First-principles data

compound	symmetry	theory	result
Ni12Sb3V	P4/mmm, No. 123	r2SCAN meta-GGA	Fermi-level DOS including spin-orbit effects 0.77 per eV per atom
CaIrPt	Imma, No. 74	r2SCAN meta-GGA	σ_abs/V for a small spherical nanoparticle in water at λ = 400–700 nm 15 μm²/μm³; σ_abs/V for a small spherical nanoparticle in water at λ = 700–1350 nm 3.3 μm²/μm³